Calculated properties

PBEsol ΔSCF on r²SCAN+rVV10 geometries gives an O atom (bonded to H and C, and to Ga of the surface) of intact adsorbed MeOH on clean (101̄0) surface of GaN (θ = 1.01 nm⁻²) (remark: not checked against measurements; at best metastable, as a reacted form is lower) a core-level O 1s binding-energy shift (relative to O bonded to H and C in gaseous MeOH) of 0.27 eV.
HSE06 ΔSCF on r²SCAN geometries predicts that an O atom (of a hydroxyl; neighbours Zn at 1.93 Å (which has 4 O), Ga at 1.94 Å (6 O); H at 0.973 Å; 0.97 Å from the defect) at interstitial H (charge -1; as a hydroxyl; nearest metals Zn at 2.3 Å, Ga at 2.4 Å, Zn at 2.9 Å, Ga at 2.9 Å and Ga at 3.1 Å) in amorphous gallium zinc oxide with an atomic Ga:Zn ratio of 2:1 (remark: a learned potential made the glass; metals trap two of the electrons; includes a lasting rearrangement of the glass; without the cell's charged background, about 0.2 eV higher per unit of positive charge) has a core-level O 1s binding-energy shift (relative to its element's mean in the defect-free film) of 0.67 eV.
r²SCAN ΔSCF predicts that the (V_Be + B_Be) complex in wurtzite BeO in P6₃mc, No. 186 (charge -1, atom: O with 3 Be at 1.53 to 1.55 Å, 1.8 Å from the defect) (remark: such values missed their lab check) has a core-level O 1s binding-energy shift (relative to the perfect crystal) of -2.19 eV, an initial-state part of the O 1s shift (relative to the perfect crystal) of -2.30 eV and a final-state (screening) part of the O 1s shift (relative to the perfect crystal) of 0.11 eV.
r²SCAN ΔSCF gives an O atom (neighbours Ga at 1.92 Å (which has 4 O), Ga at 1.93 Å (4 O), Zn at 2.22 Å (4 O), Zn at 2.25 Å (4 O); 1.72 Å from the defect) at an O vacancy (charge +2; the missing O was bonded to 2 Ga and 1 Zn; nearest metals Ga at 2.0 Å, Zn at 2.1 Å, Zn at 2.7 Å, Ga at 3.2 Å and Ga at 3.2 Å) in amorphous In-Ga-Zn oxide (In:Ga:Zn = 2:3:1) (remark: not checked against measurements; a learned potential made the glass; includes a lasting rearrangement of the glass; without the cell's charged background, about 0.2 eV higher per unit of positive charge) a core-level O 1s binding-energy shift (relative to its element's mean in the defect-free film) of 1.12 eV.
HSE06 ΔSCF on r²SCAN+rVV10 geometries predicts that an O atom (in ClMoO2; bonded to Mo) of reacted MoO2Cl2 (split into ClMoO2 (on Ga and O) and Cl (on Ga)) on bare β-Ga2O3(010) (coverage 0.73 per nm²) (remark: not checked against measurements; the surface is metastable, as it has a lower form; other products may be lower; less sure, as electrons probably drifted into a level that the hole pulls down) has a core-level O 1s binding-energy shift (relative to O bonded to Mo in gaseous MoO2Cl2) of -1.44 eV.
PBEsol ΔSCF on r²SCAN+rVV10 geometries predicts that an O atom (in a molecule with no bond to the surface; bonded to C; accepting 2 H bonds from O) of intact adsorbed acetone on Si(100)-(2×1) with one OH and one H coadsorbed on each dimer in a non-alternating arrangement along the row (θ = 0.85 nm⁻²) (remark: not checked against measurements; the surface is metastable, as it has a lower form; at best metastable, as a reacted form is lower; less sure, as electrons probably drifted into a level that the hole pulls down; a charge-transfer final state, so the main line may lie higher) has a core-level O 1s binding-energy shift (relative to O bonded to C in gaseous acetone) of -0.71 eV.
r²SCAN ΔSCF predicts that an O atom (of a hydroxyl; neighbours Ga at 1.86 Å (which has 4 O), Zn at 1.95 Å (4 O); H at 0.973 Å; 0.97 Å from the defect) at interstitial H (charge +1; as a hydroxyl; nearest metals Ga at 2.4 Å, Zn at 2.6 Å, Zn at 2.9 Å, Ga at 3.2 Å and Zn at 3.2 Å) in amorphous Ga-Zn oxide (Ga:Zn = 1:1) (remark: a learned potential made the glass; includes a lasting rearrangement of the glass; without the cell's charged background, about 0.2 eV higher per unit of positive charge) has a core-level O 1s binding-energy shift (relative to its element's mean in the defect-free film) of 1.78 eV.
PBEsol ΔSCF on r²SCAN+rVV10 geometries predicts that an O atom (bonded to 2 O) of intact adsorbed O3 on clean (110) surface of GaAs (θ = 0.74 nm⁻²) (remark: not checked against measurements; at best metastable, as a reacted form is lower; a bond of the surface opens; less sure, as electrons probably drifted into a level that the hole pulls down) has a core-level O 1s binding-energy shift (relative to O bonded to 2 O in gaseous O3) of -9.04 eV.
r²SCAN ΔSCF on HSE06 geometries predicts that an O atom (bonded to 2 Si at 1.60 to 1.75 Å with an angle of 160°; 3.3 Å from the defect's centre; 0.1 Å into the Si from the Si/SiO2 interface at the channel's upper face) at interstitial H (charge -1; 0.9 Å into the Si from the Si/SiO2 interface at the channel's upper face) in a stack of HfO₂/SiO₂ gate stack on Si(001) (remark: atoms' shifts narrowly missed their lab check; one small model of the interface) has a core-level O 1s binding-energy shift (relative to the same atom without the defect) of -1.40 eV.
PBEsol ΔSCF on HSE06 geometries predicts that an O atom (bonded to 2 Ga at 1.88 to 2.06 Å, 1 In at 2.22 Å and 1 Zn at 2.29 Å; 4.7 Å from the defect's centre; 1.6 Å into the amorphous InGaZnO4 from the interface) at a Ga vacancy with added 2 H (charge -1; 4.0 Å into the amorphous InGaZnO4 from the interface) in a stack of amorphous HfO₂ on an amorphous InGaZnO₄ substrate (remark: atoms' shifts narrowly missed their lab check; one small model of the interface; includes a wider rearrangement of the stack; the passivant doesn't stay bonded at the defect) has a core-level O 1s binding-energy shift (relative to the mean line inside the amorphous InGaZnO4 without the defect) of -0.05 eV, an initial-state part of the O 1s shift (relative to the mean line inside the amorphous InGaZnO4 without the defect) of 0.03 eV and a final-state (screening) part of the O 1s shift (relative to the mean line inside the amorphous InGaZnO4 without the defect) of -0.08 eV.
LAK ΔSCF on r²SCAN geometries gives an O atom (neighbours Ga at 1.82 Å (which has 4 O), Zn at 1.93 Å (3 O), In at 2.11 Å (6 O)) in amorphous In-Ga-Zn-O (In:Ga:Zn = 1:4:1) (quenched structure 4, no defects) (remark: not checked against measurements; a learned potential made the glass) a core-level O 1s binding-energy shift (relative to its element's mean in the defect-free film) of -0.52 eV.
HSE06 ΔSCF on r²SCAN geometries predicts that the (Ge_La + Ge_La) complex in hexagonal La₂O₃ in P3̄m1, No. 164 (charge -2, on the O site with 4 La at 2.37 to 2.45 Å, atom: O with 1 Ge at 1.83 Å and 2 La at 2.35 to 2.46 Å, part of the defect) (remark: such values missed their lab check) has a core-level O 1s binding-energy shift (relative to the mean over O's sites in the perfect crystal) of 0.09 eV.
PBEsol ΔSCF on HSE06 geometries gives an O atom (bonded to 1 Si at 1.58 Å and 1 In at 2.05 Å with an angle of 130°; 2.7 Å from the defect's centre; 1.7 Å into the amorphous SiO2 from the interface) at an O vacancy with added 2 F (charge 0; at the interface) in a stack of a-SiO₂ on a-InGaZnO₄ (model 2) (remark: atoms' shifts narrowly missed their lab check; one small model of the interface; includes this model's interface dipole) a core-level O 1s binding-energy shift (relative to the mean line inside the amorphous InGaZnO4 without the defect) of -0.53 eV, an initial-state part of the O 1s shift (relative to the mean line inside the amorphous InGaZnO4 without the defect) of -1.54 eV and a final-state (screening) part of the O 1s shift (relative to the mean line inside the amorphous InGaZnO4 without the defect) of 1.01 eV.
LAK ΔSCF on r²SCAN geometries gives the O atom (of those within 4 Å) whose 1s level changes most at an O vacancy (charge 0) in amorphous In-Ga-Zn-O (In:Ga:Zn = 2:1:3) (remark: not checked against measurements; a learned potential made the glass; some sites may ionize in a larger cell; some sites include a lasting rearrangement of the glass) a core-level O 1s binding-energy shift (relative to its element's mean in the defect-free film, mean over the 5 sites where it's bonded to 1 In, 1 Ga and 2 Zn) of 0.30 eV.
HSE06 ΔSCF on r²SCAN geometries predicts that an O atom (neighbours Zn at 1.92 Å (which has 4 O), Zn at 1.97 Å (4 O), Zn at 1.99 Å (4 O), In at 2.22 Å (6 O); 3.55 Å from the defect) at an O vacancy (charge 0; the missing O was bonded to 4 Zn; nearest metals Zn at 1.6 Å, Zn at 1.7 Å, Zn at 1.8 Å, Zn at 2.4 Å and Zn at 3.4 Å) in amorphous indium zinc oxide with an atomic In:Zn ratio of 1:2 (remark: not checked against measurements; a learned potential made the glass) has a core-level O 1s binding-energy shift (relative to its element's mean in the defect-free film) of 0.14 eV.
HSE06 ΔSCF on r²SCAN geometries predicts that an O atom (neighbours Zn at 1.86 Å (which has 3 O), Ga at 1.87 Å (4 O), Ga at 1.89 Å (4 O); 3.33 Å from the defect) at an O vacancy (charge +2; the missing O was bonded to 2 In and 1 Ga; nearest metals In at 2.3 Å, In at 2.3 Å, Ga at 3.2 Å, Ga at 3.3 Å and Ga at 3.3 Å) in amorphous In-Ga-Zn-O (In:Ga:Zn = 1:1:2) (remark: not checked against measurements; a learned potential made the glass; includes a lasting rearrangement of the glass; without the cell's charged background, about 0.2 eV higher per unit of positive charge) has a core-level O 1s binding-energy shift (relative to its element's mean in the defect-free film) of 1.03 eV.
CCSD(T) with a fixed core hole on r²SCAN+rVV10 geometries predicts that an O atom (bonded to P) of gaseous phosphoryl chloride (POCl3) (isolated molecule) has a core-level O 1s binding-energy shift (relative to O bonded to 2 H in gaseous H2O) of -1.96 eV.
r²SCAN ΔSCF on r²SCAN+rVV10 geometries gives an O atom (in C2HF3O2; bonded to C, and to Si of the surface) of reacted CF3COOH (turned into C3H4F3O2 (with CH3 from the slab, on Si)) on TMS-silylated amorphous SiO₂ with 2.1 O-SiMe3 and 2.1 OH per nm² (θ = 0.69 nm⁻²) (remark: not checked against measurements; one small patch, and a learned potential made the glass; the surface is metastable, as it has a lower form; other products may be lower) a core-level O 1s binding-energy shift (relative to O bonded to C in gaseous CF3COOH) of -2.37 eV, an initial-state part of the O 1s shift (relative to O bonded to C in gaseous CF3COOH) of -1.13 eV and a final-state (screening) part of the O 1s shift (relative to O bonded to C in gaseous CF3COOH) of -1.24 eV.
LAK ΔSCF on r²SCAN geometries gives a hydroxyl's O at interstitial H (charge +1) in amorphous In-Ga-Zn-O (In:Ga:Zn = 1:3:2) (remark: a learned potential made the glass; without the cell's charged background, about 0.2 eV higher per unit of positive charge; some sites include a lasting rearrangement of the glass) a core-level O 1s binding-energy shift (relative to its element's mean in the defect-free film, mean over 35 sites) of 1.56 eV, a core-level O 1s binding-energy shift (relative to its element's mean in the defect-free film, lowest of 35 sites) of 0.65 eV, a core-level O 1s binding-energy shift (relative to its element's mean in the defect-free film, highest of 35 sites) of 2.43 eV, a core-level O 1s binding-energy shift (relative to its element's mean in the defect-free film, mean over the 3 sites where it's bonded to 2 Ga) of 1.97 eV, a core-level O 1s binding-energy shift (relative to its element's mean in the defect-free film, mean over the 5 sites where it's bonded to 1 Ga and 1 Zn) of 1.51 eV and a core-level O 1s binding-energy shift (relative to its element's mean in the defect-free film, mean over the 3 sites where it's bonded to 1 Ga and 2 Zn) of 1.91 eV.
r²SCAN ΔSCF on HSE06 geometries predicts that an O atom (bonded to 3 Ga at 1.96 to 2.02 Å and 1 In at 2.24 Å; 3.0 Å from the defect's centre; 6.3 Å into the amorphous InGa3Zn2O8 from the other interface) at interstitial O (charge -2; 6.5 Å into the amorphous InGa3Zn2O8 from the interface) in a stack of amorphous Al₂O₃ on an amorphous InGa₃Zn₂O₈ substrate (remark: atoms' shifts narrowly missed their lab check; one small model of the interface; includes a wider rearrangement of the stack; atoms move off their sites) has a core-level O 1s binding-energy shift (relative to the mean line inside the amorphous InGa3Zn2O8 without the defect) of -1.07 eV.
PBEsol ΔSCF on HSE06 geometries predicts that an O atom (bonded to 2 Si at 1.64 to 1.65 Å with an angle of 142°; 2.3 Å from the defect's centre; 0.1 Å into the Si from the interface) at a regular Si-Si bond with added O (charge 0; 1.5 Å into the Si from the interface) in a stack of Si(001)–SiO₂ interface model 3 (remark: atoms' shifts narrowly missed their lab check; one small model of the interface) has a core-level O 1s binding-energy shift (relative to the same atom without the defect) of 0.29 eV, an initial-state part of the O 1s shift (relative to the same atom without the defect) of 0.11 eV and a final-state (screening) part of the O 1s shift (relative to the same atom without the defect) of 0.18 eV.
r²SCAN ΔSCF gives the (Sr_Hf + N_O) complex in ordered Hf₀.₅Zr₀.₅O₂ in Pc, No. 7 (polar orthorhombic phase, Hf and Zr in alternate (001) planes, charge +1, on the O site with 2 Hf at 2.04 to 2.13 Å and 1 Zr at 2.17 Å, atom: O with 1 N at 1.46 Å, 1 Hf at 2.10 Å, 1 Zr at 2.31 Å and 1 Sr at 2.49 Å, 1.5 Å from the defect) (remark: such values missed their lab check) a core-level O 1s binding-energy shift (relative to the same site in the perfect crystal) of 2.41 eV, a core-level O 1s binding-energy shift (relative to the mean over O's sites in the perfect crystal) of 2.19 eV, an initial-state part of the O 1s shift (relative to the same site in the perfect crystal) of 2.26 eV and a final-state (screening) part of the O 1s shift (relative to the same site in the perfect crystal) of 0.15 eV.
LAK ΔSCF on r²SCAN geometries predicts that an O atom (of a hydroxyl; neighbours Zn at 1.98 Å (which has 4 O), In at 2.15 Å (5 O), Zn at 2.20 Å (4 O); H at 1.004 Å; 1.0 Å from the defect) at interstitial H (charge +1; as a hydroxyl; nearest metals Zn at 2.5 Å, Zn at 2.5 Å, In at 2.6 Å, Zn at 2.9 Å and Zn at 2.9 Å) in amorphous indium zinc oxide with an atomic In:Zn ratio of 1:1 (remark: a learned potential made the glass; without the cell's charged background, about 0.2 eV higher per unit of positive charge) has a core-level O 1s binding-energy shift (relative to its element's mean in the defect-free film) of 2.00 eV.
LAK ΔSCF on r²SCAN geometries gives an O atom (of a hydroxyl; neighbours Ga at 1.93 Å (which has 5 O), In at 2.34 Å (6 O), In at 2.40 Å (5 O); H at 0.984 Å; 0.98 Å from the defect) at interstitial H (charge -1; as a hydroxyl; nearest metals Ga at 2.4 Å, In at 2.5 Å, In at 2.7 Å, In at 2.9 Å and In at 3.0 Å) in amorphous indium gallium oxide with an atomic In:Ga ratio of 2:1 (remark: a learned potential made the glass; the structure isn't a minimum in HSE06; it may ionize in a larger cell; metals trap two of the electrons, and in HSE06 such forms are almost never as stable as charge +1; without the cell's charged background, about 0.2 eV higher per unit of positive charge) a core-level O 1s binding-energy shift (relative to its element's mean in the defect-free film) of 1.84 eV.
r²SCAN ΔSCF gives an O atom (neighbours Ga at 1.96 Å (which has 5 O), In at 2.03 Å (4 O), In at 2.16 Å (5 O); 2.79 Å from the defect) at an O vacancy holding one H (charge +1; as H on metal; the missing O was bonded to 1 In and 2 Ga; nearest metals Ga at 1.9 Å, Ga at 1.9 Å, In at 2.4 Å, In at 3.4 Å and Ga at 3.5 Å) in amorphous indium gallium oxide with an atomic In:Ga ratio of 1:1 (remark: not checked against measurements; a learned potential made the glass; without the cell's charged background, about 0.2 eV higher per unit of positive charge) a core-level O 1s binding-energy shift (relative to its element's mean in the defect-free film) of 0.13 eV.
PBEsol ΔSCF on r²SCAN geometries predicts that Ge on Y's site next to Hf on Y's site in cubic Y2O3 in Ia-3 (charge 0, on the Y site with 6 O at 2.28 Å and the Y site with 6 O at 2.25 to 2.33 Å, atom: O with 1 Hf at 2.09 Å and 2 Y at 2.20 to 2.21 Å, 2.1 Å from the defect) (remark: such values missed their lab check) has a core-level O 1s binding-energy shift (relative to the perfect crystal) of -0.31 eV.
HSE06 ΔSCF on r²SCAN+rVV10 geometries predicts that an O atom (bonded to H and O; accepting an H bond from N, donating an H bond to O) of intact adsorbed H2O2 on amine-functionalized monoclinic HfO₂(001) bearing 3.8 bridging NH₂ and 3.8 bridging OH groups per square nanometer (θ = 0.95 nm⁻²) (remark: not checked against measurements; the surface is metastable, as it has a lower form; less sure, as electrons probably drifted into a level that the hole pulls down) has a core-level O 1s binding-energy shift (relative to O bonded to H and O in gaseous H2O2) of -2.94 eV.
r²SCAN ΔSCF gives an O atom (neighbours Zn at 1.89 Å (which has 4 O), Zn at 1.98 Å (4 O), Zn at 2.04 Å (3 O), Zn at 2.14 Å (4 O); 2.98 Å from the defect) at interstitial H (charge -1; as H on metal; nearest metals Zn at 1.6 Å, Zn at 1.8 Å, Ga at 3.2 Å, Ga at 3.4 Å and Zn at 3.5 Å) in amorphous gallium zinc oxide with an atomic Ga:Zn ratio of 1:2 (remark: not checked against measurements; a learned potential made the glass; usually not the lowest form at this charge; includes a lasting rearrangement of the glass; without the cell's charged background, about 0.2 eV higher per unit of positive charge) a core-level O 1s binding-energy shift (relative to its element's mean in the defect-free film) of -0.33 eV.
HSE06 ΔSCF gives an O atom (bonded to 2 Ge at 1.77 to 1.83 Å with an angle of 134°; 2.8 Å from the defect's centre; 4.8 Å into the amorphous GeO2 from the interface) at an O vacancy (charge 0; 3.5 Å into the amorphous GeO2 from the interface) in a stack of GeO₂ on (001)-oriented Ge (remark: atoms' shifts narrowly missed their lab check; one small model of the interface) a core-level O 1s binding-energy shift (relative to the mean line inside the amorphous GeO2 without the defect) of -0.14 eV.
PBEsol ΔSCF on HSE06 geometries predicts that an O atom (bonded to 3 Zr at 2.11 to 2.23 Å; 4.4 Å from the defect's centre; 3.6 Å into the amorphous ZrO2 from the other interface) at an O vacancy (charge 0; 4.1 Å into the amorphous ZrO2 from the interface) in a stack of amorphous ZrO₂ on an amorphous Al₂O₃ substrate (remark: atoms' shifts narrowly missed their lab check; one small model of the interface; includes a wider rearrangement of the stack) has a core-level O 1s binding-energy shift (relative to the same atom without the defect) of 0.08 eV, an initial-state part of the O 1s shift (relative to the same atom without the defect) of 0.16 eV and a final-state (screening) part of the O 1s shift (relative to the same atom without the defect) of -0.08 eV.
PBEsol ΔSCF on HSE06 geometries predicts that an O atom (bonded to 1 Si at 1.65 Å, 1 Hf at 2.12 Å and 1 Zr at 2.43 Å; 4.7 Å from the defect's centre; 0.8 Å into the amorphous SiO2 from the SiO2/Hf0.5Zr0.5O2 interface nearest the channel's lower face) at interstitial H (charge +1; 1.2 Å into the amorphous SiO2 from the SiO2/Hf0.5Zr0.5O2 interface nearest the channel's lower face) in a stack of Hf₀.₅Zr₀.₅O₂/SiO₂ gate stack on Si(001) (remark: atoms' shifts narrowly missed their lab check; one small model of the interface; a final state kept from drawing electrons into an empty level) has a core-level O 1s binding-energy shift (relative to the mean line inside the amorphous SiO2 on the channel's upper face without the defect) of -0.42 eV, an initial-state part of the O 1s shift (relative to the mean line inside the amorphous SiO2 on the channel's upper face without the defect) of 0.25 eV and a final-state (screening) part of the O 1s shift (relative to the mean line inside the amorphous SiO2 on the channel's upper face without the defect) of -0.67 eV.
r²SCAN ΔSCF on HSE06 geometries predicts that an O atom (bonded to 3 Al at 1.79 to 1.92 Å; 2.7 Å from the defect's centre; 5.4 Å into the amorphous Al2O3 from the other interface) at an O vacancy with added F (charge +1; 5.1 Å into the amorphous Al2O3 from the interface) in a stack of amorphous Al₂O₃ on an amorphous In₃GaZn₂O₈ substrate (remark: atoms' shifts narrowly missed their lab check; one small model of the interface) has a core-level O 1s binding-energy shift (relative to the mean line inside the amorphous Al2O3 without the defect) of 0.86 eV.